AlSn3Sr (I4mm, No. 107) / PET-OMAD-S (machine-learned potential) (remark: doubtful: this method may have relaxed the cell to another structure than the given one) / isotropic shear modulus μ (Hill approximation): 11.31 GPa / E_VRH: 31.32 GPa
Au2GaInO4 (Pnnm, No. 58) / PET-MAD-S 1.6+D3(BJ) (machine-learned potential) / isotropic shear modulus μ (Hill approximation): 41.84 GPa / E_VRH: 115.0 GPa / Poisson's ratio (Hill): 0.374 / polycrystalline longitudinal sound velocity: 4.533 km/s / speed of sound (shear waves, polycrystal): 2.034 km/s / elastic Debye temperature θD: 289.1 K
Ca3LaPd2Zn4 (C2) / PET-OMAD-S (machine-learned potential) / isotropic shear modulus μ (Hill approximation): 22.51 GPa / E_VRH: 59.55 GPa / highest Γ-point phonon frequency of the simulation cell: 230.7 1/cm / mixing energy relative to Ca2PdZn2 and La2PdZn2 in the Immm structure: 19.51 meV per atom / Poisson's ratio (Hill): 0.323 / polycrystalline longitudinal sound velocity: 3.896 km/s
Cd3MgS4 (P-43m, No. 215) / PET-OMAD-S (machine-learned potential) / isotropic shear modulus μ (Hill approximation): 17.06 GPa / E_VRH: 46.65 GPa / single-crystal elastic constant C11: 71.55 GPa / single-crystal elastic constant C12: 52.36 GPa / single-crystal elastic constant C44: 25.07 GPa / Poisson's ratio (Hill): 0.368
CaN2Sn (I-42d, No. 122) / PET-OMat-S (machine-learned potential) (remark: doubtful: it relaxed to a cell whose proportions differ from the given one's by over 8%) / isotropic shear modulus μ (Hill approximation): 34.52 GPa / E_VRH: 90.90 GPa / single-crystal elastic constant C11: 188.5 GPa / single-crystal elastic constant C12: 66.64 GPa / single-crystal elastic constant C13: 79.47 GPa / single-crystal elastic constant C33: 68.66 GPa
GaIn2Zr (I4/mmm, No. 139) / PET-OMat-S (machine-learned potential) / isotropic shear modulus μ (Hill approximation): 56.79 GPa / E_VRH: 139.4 GPa / single-crystal elastic constant C11: 147.2 GPa / single-crystal elastic constant C12: 79.72 GPa / single-crystal elastic constant C13: 37.44 GPa / single-crystal elastic constant C33: 164.1 GPa
Cd2HgS4Zn (Cm, No. 8) / PET-OMat-S (machine-learned potential) / isotropic shear modulus μ (Hill approximation): 20.12 GPa / E_VRH: 53.81 GPa / Poisson's ratio (Hill): 0.337 / polycrystalline longitudinal sound velocity: 3.969 km/s / speed of sound (shear waves, polycrystal): 1.968 km/s / elastic Debye temperature θD: 225.7 K
C5Si4Ti (Cm, No. 8) / PET-OMat-S (machine-learned potential) / isotropic shear modulus μ (Hill approximation): 72.38 GPa / E_VRH: 184.8 GPa / Poisson's ratio (Hill): 0.277 / polycrystalline longitudinal sound velocity: 8.489 km/s / speed of sound (shear waves, polycrystal): 4.718 km/s / elastic Debye temperature θD: 698.2 K
Mg4AgPt3Sb4 (P-43m) / PET-OMAD-S (machine-learned potential) / isotropic shear modulus μ (Hill approximation): 30.65 GPa / E_VRH: 81.96 GPa / highest Γ-point phonon frequency of the simulation cell: 244.7 1/cm / mixing energy relative to MgPtSb and MgAgSb in the F-43m structure: 0.258 meV per atom / Poisson's ratio (Hill): 0.337 / polycrystalline longitudinal sound velocity: 3.856 km/s
BaAg2AlS4 (I222) / PET-OMAD-S (machine-learned potential) / isotropic shear modulus μ (Hill approximation): 24.47 GPa / E_VRH: 64.02 GPa / Poisson's ratio (Hill): 0.308 / polycrystalline longitudinal sound velocity: 4.300 km/s / speed of sound (shear waves, polycrystal): 2.264 km/s / elastic Debye temperature θD: 268.6 K
AlGaInN5Sc2 (Cm, No. 8) / PET-MAD-S 1.6 (machine-learned potential) / isotropic shear modulus μ (Hill approximation): 119.3 GPa / E_VRH: 301.2 GPa / highest Γ-point phonon frequency of the simulation cell: 703.8 1/cm / mixing energy relative to Sc2InAl2N5 and Sc2InGa2N5 in the C2/m structure: 2.028 meV per atom / Poisson's ratio (Hill): 0.262 / polycrystalline longitudinal sound velocity: 7.969 km/s
Al4As5Ga (Imm2, No. 44) / GFN1-xTB (tight binding) / isotropic shear modulus μ (Hill approximation): 28.23 GPa / E_VRH: 73.92 GPa / Poisson's ratio (Hill): 0.309 / estimated Vickers hardness (empirical correlation): 4.263 GPa / polycrystalline longitudinal sound velocity: 4.968 km/s / speed of sound (shear waves, polycrystal): 2.610 km/s
Al2CuMo (P4/mmm, No. 123) / SevenNet-l3i5 (machine-learned potential) / isotropic shear modulus μ (Hill approximation): 48.69 GPa / E_VRH: 133.4 GPa / single-crystal elastic constant C11: 215.9 GPa / single-crystal elastic constant C12: 125.5 GPa / single-crystal elastic constant C13: 163.0 GPa / single-crystal elastic constant C33: 206.9 GPa
CsAg2RhF6 (R-3) / GGA-PBEsol / isotropic shear modulus μ (Hill approximation): 10.38 GPa / E_VRH: 28.70 GPa / single-crystal elastic constant C11: 67.93 GPa / single-crystal elastic constant C12: 48.73 GPa / single-crystal elastic constant C13: 30.74 GPa
S2Sb2Se (Pnnm, No. 58) / PET-OMat-S (machine-learned potential) / isotropic shear modulus μ (Hill approximation): 15.78 GPa / E_VRH: 39.84 GPa / highest Γ-point phonon frequency of the simulation cell: 265.9 1/cm / Poisson's ratio (Hill): 0.263 / polycrystalline longitudinal sound velocity: 3.345 km/s / speed of sound (shear waves, polycrystal): 1.898 km/s
Bi2ClInSe4 (C2/m, No. 12) / PET-MAD-S 1.6 (machine-learned potential) (remark: doubtful: it relaxed to a cell whose proportions differ from the given one's by over 8%) / isotropic shear modulus μ (Hill approximation): 14.92 GPa / E_VRH: 37.29 GPa / Poisson's ratio (Hill): 0.249 / polycrystalline longitudinal sound velocity: 2.590 km/s / speed of sound (shear waves, polycrystal): 1.496 km/s / elastic Debye temperature θD: 163.8 K
SbScSe (P4/nmm, No. 129) / MACE-MPA-0 (machine-learned potential) / isotropic shear modulus μ (Hill approximation): 33.51 GPa / E_VRH: 83.86 GPa / single-crystal elastic constant C11: 105.8 GPa / single-crystal elastic constant C12: 52.38 GPa / single-crystal elastic constant C13: 19.70 GPa / single-crystal elastic constant C33: 112.9 GPa
CdMg4SSe4 (Imm2, No. 44) / GGA-PBEsol / isotropic shear modulus μ (Hill approximation): 15.48 GPa / E_VRH: 42.11 GPa / Poisson's ratio (Hill): 0.360 / polycrystalline longitudinal sound velocity: 4.439 km/s / speed of sound (shear waves, polycrystal): 2.076 km/s
LaO12Si2Y4 (C2/m, No. 12) / SevenNet-0 (machine-learned potential) / isotropic shear modulus μ (Hill approximation): 64.69 GPa / E_VRH: 170.3 GPa / highest Γ-point phonon frequency of the simulation cell: 679.4 1/cm / Poisson's ratio (Hill): 0.316 / polycrystalline longitudinal sound velocity: 6.922 km/s / speed of sound (shear waves, polycrystal): 3.589 km/s
AlF6HgRb (P312, No. 149) / GGA-PBEsol / isotropic shear modulus μ (Hill approximation): 11.19 GPa / E_VRH: 30.05 GPa / single-crystal elastic constant C11: 69.88 GPa / single-crystal elastic constant C12: 49.25 GPa / single-crystal elastic constant C13: 17.77 GPa
AsRhSe (Pca21, No. 29) / GGA-PBEsol / isotropic shear modulus μ (Hill approximation): 88.97 GPa / E_VRH: 223.2 GPa / Poisson's ratio (Hill): 0.254 / polycrystalline longitudinal sound velocity: 5.732 km/s / speed of sound (shear waves, polycrystal): 3.291 km/s
Al2O5SSi2 (Cm, No. 8) / SevenNet-0 (machine-learned potential) / isotropic shear modulus μ (Hill approximation): 47.43 GPa / E_VRH: 122.6 GPa / highest Γ-point phonon frequency of the simulation cell: 774.3 1/cm / mixing energy relative to AlSiO3 and AlSiS3 in the P-31m structure: 77.26 meV per atom / Poisson's ratio (Hill): 0.292 / polycrystalline longitudinal sound velocity: 7.312 km/s
PdV (P4/nmm, No. 129) / PET-OMat-S (machine-learned potential) / isotropic shear modulus μ (Hill approximation): 27.17 GPa / E_VRH: 77.60 GPa / single-crystal elastic constant C11: 203.5 GPa / single-crystal elastic constant C12: 197.2 GPa / single-crystal elastic constant C13: 155.2 GPa / single-crystal elastic constant C33: 202.0 GPa
Al5P4Sb (R3m, No. 160) / PET-OMat-S (machine-learned potential) / isotropic shear modulus μ (Hill approximation): 40.19 GPa / E_VRH: 101.7 GPa / single-crystal elastic constant C11: 127.5 GPa / single-crystal elastic constant C12: 45.44 GPa / single-crystal elastic constant C13: 38.16 GPa / single-crystal elastic constant C33: 151.3 GPa